[r²SCAN] ErZnTl (P63/mmc): states at Fermi level with spin-orbit coupling = 0.47 per eV per atom
[r²SCAN] Hf4MoZn3 (P4/mmm): states at Fermi level with spin-orbit coupling = 0.52 per eV per atom
[r²SCAN] Nb₅Mo₄Pt (P4/mmm): states at Fermi level with spin-orbit coupling = 0.72 per eV per atom
[r²SCAN] Sr2Rh2Sb (C2/c): states at Fermi level with spin-orbit coupling = 0.20 per eV per atom
[r²SCAN] Mn₂RhPt₉ (P4/mmm): states at Fermi level with spin-orbit coupling = 0.97 per eV per atom, cohesive energy with spin-orbit coupling = 5.17 eV/atom
[r²SCAN] PaCrAl (C2/m): states at Fermi level with spin-orbit coupling = 0.83 per eV per atom
[r2SCAN+rVV10] La2SnSe (Cmcm): states at Fermi level with spin-orbit coupling = 0.59 per eV per atom
[r²SCAN] HfMn₆Al₆ (Imm2): states at Fermi level with spin-orbit coupling = 0.37 per eV per atom, cohesive energy with spin-orbit coupling = 3.89 eV/atom
[r²SCAN] AgAu2Zn4 (R-3m): states at Fermi level with spin-orbit coupling = 0.27 per eV per atom
[r²SCAN] BaLaIr₄Ge₄ (P4/mmm): states at Fermi level with spin-orbit coupling = 0.49 per eV per atom
[r²SCAN] LaGaSn (Cc): states at Fermi level with spin-orbit coupling = 0.06 per eV per atom
[r²SCAN] Ti3TaGa2N2 (P3m1): states at Fermi level with spin-orbit coupling = 0.46 per eV per atom